DFT results

Calculations on V2Fe3Al (space group P4/mmm, no. 123) with r²SCAN (remark: doubtful) yield a magnetic moment of 0.1 μB/atom.
With LAK, we obtain for CoPd5 (space group R32, no. 155) a magnetic moment of 0.6 μB/atom.
Calculations on MgVI4 (space group P2/m) with GGA-PBEsol yield a magnetic moment of 0.5 μB/atom.
Calculations on ZrTiVSe6 (space group Cm) with r²SCAN yield a magnetic moment of 0.1 μB/atom.
Calculations on RuNi2Pt2Pd (space group P4/mmm) (+1% biaxial strain in the (001) plane) with GGA-PBEsol yield a magnetic moment of 0.2 μB/atom.
Calculations on Na2CoF2Cl2 (space group C2/m) (spins parallel) with HSE yield a magnetic moment of 0.4 μB/atom.
With PBEsol+SOC, we obtain for Cu2Cr3TaS8 (space group R-3m, no. 166) (remark: not the ground state) a magnetic moment of 0.6 μB/atom.
With r²SCAN, we obtain for MnGeSb2O8 (space group Cmmm, no. 65) (remark: not the ground state) a magnetic moment of 0.4 μB/atom.
Calculations on Cu2CrSe4 (space group Ama2, no. 40) with HSE12 yield a magnetic moment of 0.0 μB/atom.
With r²SCAN, we obtain for WCr2PtN (space group P4/mmm, no. 123) a magnetic moment of 0.0 μB/atom.
With HSE, we obtain for Pb2Cr3As2O2 (space group I-4m2, no. 119) a magnetic moment of 0.4 μB/atom.
Calculations on GdCoPb5 (space group P4/mmm, no. 123) (+2% biaxial strain in the (001) plane) with HSE yield a magnetic moment of 1.3 μB/atom.
With TM, we obtain for Ti2Co3Al (space group P4/mmm, no. 123) (-2.25% biaxial strain in the (001) plane, other dimensions held) a magnetic moment of 0.3 μB/atom.
With HSE, we obtain for Hf2FeIr3 (space group Cmmm, no. 65) a magnetic moment of 0.5 μB/atom.
With MS-B86bl, we obtain for NiAu (space group R-3m, no. 166) (on the lattice of PtAu) a magnetic moment of 0.4 μB/atom.
With SOGGA, we obtain for Fe2PtAl3 (space group P4/mmm, no. 123) (-2% uniaxial strain along [100]) a magnetic moment of 0.1 μB/atom.
With BLYP, we obtain for RuNi3Pt2 (space group P3m1) (on the lattice of RuNi3Cu2) a magnetic moment of 0.2 μB/atom.
Calculations on CoSnNi6 (space group P4/mmm, no. 123) with GGA-PBEsol yield a magnetic moment of 0.5 μB/atom.
With optB88-vdW, we obtain for Mg5MnS6 (space group C2/m, no. 12) a magnetic moment of 0.4 μB/atom.
With LAK, we obtain for MnNF (space group Pmn2_1, no. 31) (at 8 GPa) a magnetic moment of 0.0 μB/atom.
Calculations on alpha-Fe2O3 with M06-SX yield a magnetic moment of 2.0 μB/atom. Experimentally, it has a saturation moment per atom of 0.002 μB (α (hematite), in a saturating field, along perpendicular to [111], weak ferromagnetic moment of canted antiferromagnet).
Calculations on Hf4FeIr3 (space group I4/mmm) with r²SCAN yield a magnetic moment of 0.3 μB/atom.
Calculations on AgCrP2S6 (space group P2/c) (-2.4% uniaxial strain along [001]) with rev-vdW-DF2 (remark: not the ground state) yield a magnetic moment of 0.3 μB/atom.
With GGA-PBEsol, we obtain for KUCuS3 (space group Cmcm, no. 63) (+0.5% uniaxial strain along [001]) a magnetic moment of 0.3 μB/atom.
Calculations on Co4Cu5Ni (space group P2/m) (+1.6% uniaxial strain along [100]) with GGA-PBEsol yield a magnetic moment of 0.7 μB/atom.
Calculations on Cr2VNb2N5 (space group P1) with HSE (remark: doubtful) yield a magnetic moment of 0.4 μB/atom.
Calculations on Mg2MnIBr5 (space group Cm, no. 8) (spins alternating (001) planes) with vdW-DF2 yield a magnetic moment of 0.0 μB/atom.
With GGA-PBEsol, we obtain for MnPtNi2 (space group P4/mmm, no. 123) a magnetic moment of 1.1 μB/atom.
With GGA-PBEsol, we obtain for IrCo2 (space group P-3m1, no. 164) (+2.4% biaxial strain in the (0001) plane, other dimensions held) a magnetic moment of 0.0 μB/atom.
Calculations on Fe10MnCo (space group P-1, no. 2) with GGA-PBEsol yield a magnetic moment of 2.1 μB/atom.
Calculations on a sheet of CrSe2 with LDA (remark: not the ground state) yield a magnetic moment of 0.6 μB/atom.
With r²SCAN, we obtain for PuIn2 (space group P6/mmm, no. 191) (remark: not the ground state; doubtful: it relaxed to a cell whose proportions differ from the given one's by over 8%) a magnetic moment of 2.0 μB/atom.